Calculated properties

Calculations on AgZrPd2 (P4/mmm) with DFT-PBEsol yield a ρ of 10.24 g cm⁻³, a mean distance to the closest neighbouring atom of 2.807 Å, an a of 3.415 Å, a lattice parameter c of 5.727 Å and an average Ag-site bond length (8 nearest neighbors) of 2.807 Å. With DFT (r2SCAN), we obtain for Si3Sn (Pm-3m) a ρ of 4.652 g cm⁻³, a mean distance to the closest neighbouring atom of 2.948 Å, an a of 4.169 Å and an average Si-site bond length (12 nearest neighbors) of 2.948 Å. With DFT (r2SCAN), we obtain for ZnAl2HfN4 (I-42m) a ρ of 6.201 g cm⁻³, a mean distance to the closest neighbouring atom of 1.943 Å, an a of 4.500 Å, a lattice parameter c of 9.357 Å and an average Hf-site bond length (4 nearest neighbors) of 2.042 Å. With DFT-PBEsol, we obtain for Nb4ZnGaC2 (P-6m2) a ρ of 7.735 g cm⁻³, a mean distance to the closest neighbouring atom of 2.325 Å, an a of 3.128 Å, a lattice parameter c of 13.45 Å and an average Ga-site bond length (12 nearest neighbors) of 2.972 Å. With DFT (r2SCAN), we obtain for In5Zn (Cmmm) a ρ of 7.238 g cm⁻³, a mean distance to the closest neighbouring atom of 3.055 Å, an a of 5.036 Å, a b-axis lattice constant of 13.27 Å, a lattice parameter c of 4.391 Å and an average Zn-site bond length (12 nearest neighbors) of 3.228 Å. Calculations on Mn2CoGe (F-43m) (+0.75% uniaxial strain along [001]) with DFT (r2SCAN) yield a ρ of 7.610 g cm⁻³, a mean distance to the closest neighbouring atom of 2.577 Å, a minimum first-shell coordination distance d_min of Mn of 2.577 Å, a maximum distance from Mn to its first-shell neighbors of 2.577 Å and a mean lateral strain ε_lat of -0.371 %. Calculations on TiNb2Ru3 (P4/mmm) with DFT (r2SCAN) yield a ρ of 9.718 g cm⁻³, a mean distance to the closest neighbouring atom of 2.693 Å, an a of 3.070 Å, a lattice parameter c of 9.734 Å and an average Nb-site bond length (14 nearest neighbors) of 2.912 Å. With DFT (r2SCAN), we obtain for V6CuNi (Pm-3) a ρ of 7.040 g cm⁻³, a mean distance to the closest neighbouring atom of 2.377 Å, an a of 4.656 Å and an average Cu-site bond length (12 nearest neighbors) of 2.609 Å. With DFT-PBEsol, we obtain for Ti2FeSn3 (Cmmm) (remark: not the ground state) a ρ of 6.969 g cm⁻³, a mean distance to the closest neighbouring atom of 2.748 Å, an a of 5.597 Å, a b-axis lattice constant of 9.491 Å, a lattice parameter c of 4.554 Å and an average Ti-site bond length (10 nearest neighbors) of 2.783 Å. Calculations on InO (I4/mmm) with DFT-PBEsol yield a ρ of 5.973 g cm⁻³, a mean distance to the closest neighbouring atom of 2.196 Å, an a of 3.917 Å, a lattice parameter c of 9.480 Å and an average In-site bond length (3 nearest neighbors) of 2.196 Å. Calculations on Ta3Li2 (I4/mmm) with DFT (r2SCAN) yield a ρ of 10.52 g cm⁻³, a mean distance to the closest neighbouring atom of 2.764 Å, an a of 3.344 Å, a lattice parameter c of 15.71 Å and an average Li-site bond length (14 nearest neighbors) of 3.043 Å. Calculations on InMnP (P4/nmm) with DFT (r2SCAN) yield a ρ of 6.936 g cm⁻³, a mean distance to the closest neighbouring atom of 2.455 Å, an a of 4.000 Å, a lattice parameter c of 6.007 Å and an average In-site bond length (9 nearest neighbors) of 2.949 Å. With DFT-PBEsol, we obtain for Mg3CdHg2Te6 (C2/m) a ρ of 5.292 g cm⁻³, a mean distance to the closest neighbouring atom of 2.709 Å, an a of 7.827 Å, a b-axis lattice constant of 13.45 Å, a lattice parameter c of 8.432 Å and a conventional unit cell angle β of 107.1 degrees. Calculations on LaPtNiSn (R3m) with DFT (r2SCAN) yield a ρ of 9.851 g cm⁻³, a mean distance to the closest neighbouring atom of 2.693 Å, an a of 4.490 Å, a lattice parameter c of 14.81 Å and an average Sn-site bond length (6 nearest neighbors) of 2.656 Å. Calculations on MgAuAgIn (F-43m) with DFT (r2SCAN) yield a ρ of 9.914 g cm⁻³, a mean distance to the closest neighbouring atom of 2.890 Å, an a of 6.675 Å and an average Au-site bond length (8 nearest neighbors) of 2.890 Å. With DFT (r2SCAN), we obtain for CuAg3 (P-6m2) a ρ of 10.05 g cm⁻³, a mean distance to the closest neighbouring atom of 2.731 Å, an a of 2.847 Å, a lattice parameter c of 9.113 Å and an average Cu-site bond length (12 nearest neighbors) of 2.769 Å. Calculations on SrAu2Sn2 (I4/mmm) with DFT (r2SCAN) yield a ρ of 9.425 g cm⁻³, a mean distance to the closest neighbouring atom of 2.920 Å, an a of 4.600 Å, a lattice parameter c of 11.97 Å and an average Sn-site bond length (4 nearest neighbors) of 2.823 Å. With hybrid DFT (HSE06), we obtain for BaGeAs2O8 (C2/m) a ρ of 4.756 g cm⁻³, a mean distance to the closest neighbouring atom of 1.786 Å, an a of 8.183 Å, a b-axis lattice constant of 5.327 Å, a lattice parameter c of 7.836 Å and a conventional unit cell angle β of 94.28 degrees. Calculations on SO2 (Pmc21) with r2SCAN+D3(BJ) yield a ρ of 2.636 g cm⁻³, a mean distance to the closest neighbouring atom of 1.518 Å, an a of 4.803 Å, a b-axis lattice constant of 4.548 Å and an average S-site bond length (3 nearest neighbors) of 1.594 Å. As measured, SO2 (phase not stated) has a density of 1.928 g/cm³ (82 K). With DFT (r2SCAN), we obtain for Ru2CO (I41/amd) a ρ of 8.981 g cm⁻³, a mean distance to the closest neighbouring atom of 2.098 Å, an a of 4.147 Å, a lattice parameter c of 9.899 Å and an average Ru-site bond length (6 nearest neighbors) of 2.203 Å. Calculations on LaY2O4I (P4/mmm) with DFT (r2SCAN) yield a ρ of 5.491 g cm⁻³, a mean distance to the closest neighbouring atom of 2.418 Å, an a of 4.023 Å, a lattice parameter c of 9.483 Å and an average Y-site bond length (4 nearest neighbors) of 2.187 Å. Calculations on In5AlN6 (P31m) with DFT (r2SCAN) yield a ρ of 6.503 g cm⁻³, a mean distance to the closest neighbouring atom of 2.044 Å, an a of 6.008 Å, a lattice parameter c of 5.596 Å and an average Al-site bond length (4 nearest neighbors) of 1.910 Å. Calculations on Ti4C2GeAl (P-6m2) with DFT (r2SCAN) yield a ρ of 4.817 g cm⁻³, a mean distance to the closest neighbouring atom of 2.286 Å, an a of 3.069 Å, a lattice parameter c of 13.31 Å and an average Al-site bond length (12 nearest neighbors) of 2.973 Å. Calculations on ScGaO3 (Pcca) with DFT (r2SCAN) yield a ρ of 4.659 g cm⁻³, a mean distance to the closest neighbouring atom of 1.863 Å, an a of 5.127 Å, a b-axis lattice constant of 4.934 Å, a lattice parameter c of 9.168 Å and an average Sc-site bond length (4 nearest neighbors) of 2.059 Å. With DFT-PBEsol, we obtain for Sn2PbGe3Te6 (P1) a ρ of 6.783 g cm⁻³, a mean distance to the closest neighbouring atom of 2.902 Å, an a of 7.495 Å, a b-axis lattice constant of 7.545 Å, a lattice parameter c of 7.557 Å and a mean Ge–neighbor distance (6 nearest neighbors) of 3.026 Å. Calculations on InGa5P3As3 (P3m1) with DFT (r2SCAN) yield a ρ of 4.833 g cm⁻³, a mean distance to the closest neighbouring atom of 2.414 Å, an a of 3.977 Å, a lattice parameter c of 19.59 Å and an average As-site bond length (4 nearest neighbors) of 2.469 Å. With DFT (r2SCAN), we obtain for Fe3TiSi2 (P-3m1) a ρ of 6.895 g cm⁻³, a mean distance to the closest neighbouring atom of 2.404 Å, an a of 3.941 Å, a lattice parameter c of 4.863 Å, a mean Si–neighbor distance (8 nearest neighbors) of 2.413 Å and a mean Ti–neighbor distance (8 nearest neighbors) of 2.433 Å. Calculations on YSc2In3N6 (P-3m1) with DFT (r2SCAN) yield a ρ of 6.705 g cm⁻³, a mean distance to the closest neighbouring atom of 2.307 Å, an a of 3.293 Å, a lattice parameter c of 16.02 Å and an average In-site bond length (6 nearest neighbors) of 2.331 Å. With DFT (r2SCAN), we obtain for Sr4As2BrI (R-3m) a ρ of 4.231 g cm⁻³, a mean distance to the closest neighbouring atom of 3.175 Å, an a of 4.584 Å, a lattice parameter c of 45.75 Å and an average As-site bond length (6 nearest neighbors) of 3.075 Å. Calculations on MgHf2C (R3m) with DFT (r2SCAN) yield a ρ of 8.953 g cm⁻³, a mean distance to the closest neighbouring atom of 2.511 Å, an a of 3.278 Å, a lattice parameter c of 23.52 Å and a minimum nearest-neighbour distance for Mg of 3.278 Å. With DFT (r2SCAN), we obtain for Ti4CuAgAl6 (C2/m) a ρ of 4.669 g cm⁻³, a mean distance to the closest neighbouring atom of 2.742 Å, an a of 7.825 Å, a b-axis lattice constant of 7.792 Å, a lattice parameter c of 6.427 Å and a conventional unit cell angle β of 107.7 degrees. Calculations on LuMgPO (R-3m) with DFT (r2SCAN) yield a ρ of 6.032 g cm⁻³, a mean distance to the closest neighbouring atom of 2.294 Å, an a of 3.960 Å, a lattice parameter c of 29.94 Å and an average Mg-site bond length (7 nearest neighbors) of 2.699 Å.